{"formula": "Cu3CoSe4", "sg": "P-43m", "xc": "r²SCAN", "nearest-neighbour Cu–Se distance [Å]": 2.38, "nearest-neighbour Co–Se distance [Å]": 2.39}
{"formula": "NaCu2AuCl8", "sg": "P2/m", "xc": "r²SCAN+rVV10", "nearest-neighbour Cu–Cl distance [Å]": 2.29, "nearest-neighbour Au–Cl distance [Å]": 2.32, "nearest-neighbour Na–Cl distance [Å]": 2.54}
{"formula": "Sc2Ag3", "sg": "I4/mmm", "xc": "r²SCAN", "d_NN(Ag–Ag) [Å]": 2.89, "nearest-neighbour Sc–Ag distance [Å]": 2.90}
{"formula": "Na2YMnO4", "sg": "C2/c", "xc": "r²SCAN+U", "nearest-neighbour Mn–O distance [Å]": 1.95, "nearest-neighbour Y–O distance [Å]": 2.23, "nearest-neighbour Na–O distance [Å]": 2.29}
{"formula": "AgCrTiS4", "sg": "P2", "xc": "r²SCAN", "nearest-neighbour Ti–S distance [Å]": 2.38, "nearest-neighbour Cr–S distance [Å]": 2.40, "nearest-neighbour Ag–S distance [Å]": 2.61}
{"formula": "C17H13N", "sg": "C2/c", "xc": "r²SCAN+rVV10", "nearest-neighbour C–H distance [Å]": 1.08, "nearest-neighbour C–N distance [Å]": 1.33, "d_NN(C–C) [Å]": 1.39}
{"formula": "Zr5TiGa3", "sg": "P6_3/mcm", "xc": "r²SCAN", "nearest-neighbour Zr–Ga distance [Å]": 2.77, "d_NN(Ti–Ti) [Å]": 2.90, "d_NN(Zr–Zr) [Å]": 2.90}
{"formula": "PtZnGa", "sg": "Cm", "xc": "r²SCAN", "nearest-neighbour Pt–Ga distance [Å]": 2.53, "nearest-neighbour Pt–Zn distance [Å]": 2.53}
{"formula": "Zr6AgIn5", "sg": "Cmmm", "xc": "r²SCAN", "nearest-neighbour Zr–In distance [Å]": 3.07, "nearest-neighbour Ag–In distance [Å]": 3.09}
{"formula": "Cs4EuMg3F12", "sg": "R-3m", "xc": "r²SCAN", "nearest-neighbour Mg–F distance [Å]": 1.95, "nearest-neighbour Eu–F distance [Å]": 2.41, "nearest-neighbour Cs–F distance [Å]": 3.10}
{"formula": "Mn4Ga11", "sg": "P-1", "xc": "r²SCAN", "nearest-neighbour Mn–Ga distance [Å]": 2.49, "d_NN(Ga–Ga) [Å]": 2.55}
{"formula": "TlAgSeO4", "sg": "I-4", "xc": "r²SCAN", "nearest-neighbour Se–O distance [Å]": 1.66, "nearest-neighbour Ag–O distance [Å]": 2.34, "nearest-neighbour Tl–O distance [Å]": 2.78}
{"formula": "La2Co14B", "sg": "P42/mnm", "xc": "r²SCAN", "nearest-neighbour Co–B distance [Å]": 2.04, "d_NN(Co–Co) [Å]": 2.34, "nearest-neighbour La–B distance [Å]": 2.86, "nearest-neighbour La–Co distance [Å]": 3.01}
{"formula": "CeNiPN", "sg": "P4/nmm", "xc": "r²SCAN", "nearest-neighbour P–N distance [Å]": 1.72, "nearest-neighbour Ni–P distance [Å]": 2.22, "nearest-neighbour Ce–N distance [Å]": 2.41}
{"formula": "BaGeS2", "sg": "P2_1/c", "xc": "r²SCAN+rVV10", "nearest-neighbour Ge–S distance [Å]": 2.31, "nearest-neighbour Ba–S distance [Å]": 3.13}
{"formula": "Li2SrMnCl8", "sg": "P-1", "xc": "r²SCAN+U+rVV10", "nearest-neighbour Mn–Cl distance [Å]": 2.27, "nearest-neighbour Li–Cl distance [Å]": 2.34, "nearest-neighbour Sr–Cl distance [Å]": 2.86}